First-principles data

Compound & System & Functional & Remark & d_H-O (avg.), added H bound to 1 O [Å] \\
\hline
fluorinated α-Al$_{2}$O$_{3}$(0001) with 15.3 μ-F per nm², after adsorbing 5.8 HF/nm² & 1.37 nm² supercell & r²SCAN+rVV10 & a rebuilt layer, which a real surface needn't reach & 0.992 \\